Computed values

Task: estimate the DFT (r2SCAN) result for a (11-20) slab of InSc2S (thickness: approx. 9 Å, indexing: ordered cell, substitution: Se for outermost S).
Answer: electronic DOS in a window of about ±0.2 eV centered on the Fermi energy 0.679 states/eV per atom

Q: What does vdW-DF3-opt1 give for the (110) surface of Au3Sn2Sb2 (C2/m) (4.0 Å film) (remark: doubtful)?
A: The electronic DOS in a window of about ±0.2 eV centered on the Fermi energy is 0.499 states/eV per atom.